Simulation summary

rev-vdW-DF2 run on LaHI2 in P63/mmc finished: harmonic average of the effective mass of holes over crystal directions = 2.217 m0
PBEsol run on Cd3Zn4S5Se2 in R3m finished: harmonic average of the effective mass of holes over crystal directions = 0.399 m0
WC run on Al2Se3 in Imm2 finished: harmonic average of the effective mass of holes over crystal directions = 0.896 m0
r2SCAN+D4+SOC run on Cs2NaNF6 in Fm-3m (remark: doubtful) finished: harmonic average of the effective mass of holes over crystal directions = 7.240 m0
r2SCAN run on SrTa4O11 in P6322 finished: harmonic average of the effective mass of holes over crystal directions = 1.363 m0
PBEsol run on Cs2NiBrCl5 in I4mm, +2.4% (001) biaxial strain, out-of-plane dimension fixed (remark: doubtful) finished: harmonic average of the effective mass of holes over crystal directions = 1.675 m0
rev-vdW-DF2 run on SiCl4 in I-43m finished: harmonic average of the effective mass of holes over crystal directions = 2.064 m0, median optical transition energy = 9.976 eV
r2SCAN run on PbZn3Te4 in R3m finished: harmonic average of the effective mass of holes over crystal directions = 0.442 m0
r2SCAN run on PbMn2Cl6 in P-31m (remark: doubtful) finished: harmonic average of the effective mass of holes over crystal directions = 1.603 m0
HSE06+D3 run on CO2 in Pbcn (remark: doubtful) finished: harmonic average of the effective mass of holes over crystal directions = 3.486 m0
HSE06 run on Fr2AsOF5 in I4mm, [110] axis strained uniaxially by -2.4% (remark: doubtful) finished: harmonic average of the effective mass of holes over crystal directions = 2.742 m0
r2SCAN run on PbSb2O6 in Pmma finished: harmonic average of the effective mass of holes over crystal directions = 1.221 m0